formula; symmetry; system; functional; result
rhombohedral CdSnS₃; R-3; -; HSE06+D3(BJ); volume 21.3 Å³/atom
ZnCdGa4O8; C2/m; +1.2% shear strain between [001] and [010]; B3LYP; calculated smallest direct gap 3.048 eV